Calculated properties

PET-MAD-S 1.6 (machine-learned potential) predicts that PtCu2Zn3 (space group P4/mmm) has a heat of formation of -0.28 eV/atom.
MS-PBEl gives TaWGe2Si2 (space group Cmmm) a heat of formation of -0.20 eV/atom.